Computed values

gaseous SiH(NsBu2), name: (di-sec-butylamido)hydridosilicon by ωB97M-V without VV10//ωB97X-D3(BJ) (remark: not checked against measurements) -> mean static electronic polarizability 20.8 Å³
unsupported 10-cation-layer ZrO2 (-111) slab cleaved from the monoclinic P21/c phase, bare by r2SCAN+rVV10 (remark: not checked against measurements) -> mean bond length of O bound to 2 cations (at the surface) 1.98 Å, mean Bader charge of O bound to 2 cations (at the surface) -1.21 e, mean bond length of O bound to 3 cations (at the surface) 2.15 Å, mean Bader charge of O bound to 3 cations (at the surface) -1.34 e, mean bond length of O bound to 4 cations (at the surface) 2.20 Å, mean Bader charge of O bound to 4 cations (at the surface) -1.36 e
intermediate species in the vapor-phase ligand exchange of Rh(CH2CHCH2)3 with AlH(CH3)2 producing RhH(CH2CHCH2)2 and Al(CH2CHCH2)(CH3)2, singlet, with both the old and the new bonds by ωB97X-D3(BJ) -> entropy at 298 K and 1 bar relative to the separated reactants -185.1 J/(mol K), Rh-Al distance (additional bond between the two reactants) 3.01 Å, Rh-Al Mayer bond order (additional bond between the two reactants) 0.17, total Hirshfeld charge on the first reactant's atoms 0.17 e
TiSi in Pnma, O in an interstitial position, under 1 bar each of H2O and H2, if no compound forms by PBEsol on rescaled r2SCAN geometries (remark: not checked against measurements) -> log10 of the solubility in O atoms per host atom (100 °C) -16.9, log10 of the solubility in O atoms per host atom (400 °C) -10.3, log10 of the solubility in O atoms per host atom (800 °C) -7.0
3-layer stack of BN in Ab Ba Ab stacking, sites lettered from the bottom, anions in capitals by r2SCAN+rVV10 (remark: not checked against measurements) -> valence band maximum relative to the vacuum above (at 0.93 of the way from Γ to K) -6.081 eV, share of the valence band maximum on layer 1 from the bottom 28 %, share of the valence band maximum on layer 2 from the bottom 44 %, share of the valence band maximum on layer 3 from the bottom 28 %, conduction band minimum relative to the vacuum above (at M) -1.129 eV, share of the conduction band minimum on layer 1 from the bottom 23 %
gas-phase reaction SiH3Me + NH3 → SiH2Me(NH2) + H2 by ωB97M(2)//PBE0-D3(BJ) (remark: not checked against measurements; the barrier from the reactants' complex may be much higher) -> activation enthalpy at 298 K (one step, from separated reactants) 175.3 kJ/mol
SrHg2Sn2 in C2/m, r2SCAN structure, axes b < c < a by r2SCAN + Boltzmann transport with a constant mean free path (remark: this method missed its lab check; a component's sign depends on the scattering that is assumed; the bands' parts of the mean Hall coefficient nearly cancel, so unequal scattering could change even its sign) -> ordinary weak-field Hall coefficient at 295 K (negative if electron-like) (averaged over directions) -2.67 ×10⁻¹⁰ m³/C
Al7BN8 in Cm, interstitial Cl, an ordered alloy by DD-RSH-CAM (remark: a lower state may be missing; the guest may have taken a host atom's site; this method missed its lab check) -> transition level above valence band (+3/+2) 1.12 eV, transition level below conduction band (+3/+2) 4.80 eV, transition level above valence band (+2/+1) 1.97 eV, transition level below conduction band (+2/+1) 3.95 eV, transition level above valence band (+1/-1) 3.63 eV, transition level below conduction band (+1/-1) 2.28 eV
a-HfO2-coated a-SiO2, O atom (bonded to 1 Si at 1.64 Å and 2 Hf at 2.19 to 2.22 Å; 4.5 Å from the defect's centre; 0.9 Å into the amorphous HfO2 from the interface) at an O vacancy (charge 0; 3.1 Å into the amorphous SiO2 from the interface) in a stack by PBEsol ΔSCF on HSE06 geometries (remark: atoms' shifts narrowly missed their lab check; one small model of the interface) -> core-level O 1s binding-energy shift (relative to the same atom without the defect) -0.03 eV, initial-state part of the O 1s shift (relative to the same atom without the defect) 0.00 eV, final-state (screening) part of the O 1s shift (relative to the same atom without the defect) -0.03 eV
Ir in Fm-3m, F at a vacancy trap site, vacancies in equilibrium, under 1 bar of F2, if no compound forms by PBEsol on rescaled r2SCAN geometries (remark: not checked against measurements) -> log10 of the solubility in F atoms per host atom (100 °C) -30.5, log10 of the solubility in F atoms per host atom (400 °C) -18.2, log10 of the solubility in F atoms per host atom (800 °C) -12.4
InAl7N8 in Cm, interstitial Ag, an ordered alloy by DD-RSH-CAM (remark: a lower state may be missing; this method missed its lab check on levels) -> zero phonon line (electron capture at charge +2) 4.43 eV, relaxation energy (electron capture at charge +2) 0.61 eV, mean phonon energy (electron capture at charge +2) 71 meV, lower bound on the Huang Rhys factor (electron capture at charge +2) 8.5, classical barrier to nonradiative capture (electron capture at charge +2) 6.00 eV, emission peak if radiative (electron capture at charge +2) 3.82 eV
aqueous cleavage of the Si-H bond of Si(OSiH3)3-H (a cluster model of silicon's native oxide) by F⁻, 3 further explicit waters, etchant at 1 mol/L, associative path by r2SCAN-D4/SMD//B3LYP-D4 (remark: this method missed its lab check; the change with temperature is unreliable) -> log10 of the Eyring rate per bond in s⁻¹ (80 °C, 1 mol/L of etchant) 1.7